Computed values

## LaIr2As2 [P4/nmm]
r2SCAN results
Drude plasma frequency calculated with r2SCAN: 3.37 eV
300 K resistivity of 8-nm-wide square nanowires calculated with the r²SCAN functional: 71.2 μΩ-cm
phonon-limited resistivity at 77 K from the Ziman formula (r2SCAN): 9.49 μΩ-cm
Drude relaxation time at 300 K (r2SCAN): 8.1 fs
r2SCAN relative temperature coefficient of the electron-phonon resistivity, d(ln ρ)/dT, at 300 K: 0.355 % per K
resistivity anisotropy ρ_max/ρ_min (r2SCAN): 1.31